Mg2YPd5 in I4/mmm by r²SCAN+rVV10 -> D(E) averaged from about 0.4 eV below to about 0.4 eV above EF 0.315 states/eV per atom
K2NbSnO6 in Fm-3m, tantalum on the niobium site, 1 in 4 by DFT-r2SCAN -> D(E) averaged from about 0.4 eV below to about 0.4 eV above EF 0.491 states/eV per atom
V3S2, Ti substituting for V (13-fold site) in a sheet, 6.67% Ti by DFT-r2SCAN -> D(E) averaged from about 0.4 eV below to about 0.4 eV above EF 0.689 states/eV per atom
Nb6WAl in Pm-3, neutral antisite aluminum on the tungsten sublattice, 32-atom cell by OFR2 -> D(E) averaged from about 0.4 eV below to about 0.4 eV above EF 0.914 states/eV per atom
Ag2Zn3Al2 in C2/m, neutral zinc vacancy (next to 4 Ag, 3 Al and 5 Zn), 28-atom cell by DFT-r2SCAN -> D(E) averaged from about 0.4 eV below to about 0.4 eV above EF 0.304 states/eV per atom
Mn6BGe2 in P31m, neutral germanium vacancy, 27-atom cell by DFT-r2SCAN -> D(E) averaged from about 0.4 eV below to about 0.4 eV above EF 0.503 states/eV per atom, electron spin polarization in an energy window around EF -35.58 %, total spin moment ms of the cell 59.12 μB, maximum local spin moment 3.708 μB
VPd3 in Pm-3m by DFT (LDA) (remark: not the ground state) -> D(E) averaged from about 0.4 eV below to about 0.4 eV above EF 1.024 states/eV per atom, electron spin polarization in an energy window around EF 71.54 %, maximum local spin moment 1.172 μB
Ti8GaC4 in I4/m by PBEsol+SOC -> D(E) averaged from about 0.4 eV below to about 0.4 eV above EF 0.616 states/eV per atom
A15 Mo3Pt, tin on the platinum site, 1 in 8 by GAM -> D(E) averaged from about 0.4 eV below to about 0.4 eV above EF 0.959 states/eV per atom
TiPt3Si6 in P3m1 by DFT-PBEsol -> D(E) averaged from about 0.4 eV below to about 0.4 eV above EF 0.370 states/eV per atom
TiNbC in R3m, neutral titanium self-interstitial, 24-atom cell by DFT-r2SCAN -> D(E) averaged from about 0.4 eV below to about 0.4 eV above EF 0.579 states/eV per atom
Sc3Ni7P4 in C2/m, neutral scandium vacancy (16-fold site), 28-atom cell by r²SCAN+rVV10 -> D(E) averaged from about 0.4 eV below to about 0.4 eV above EF 0.574 states/eV per atom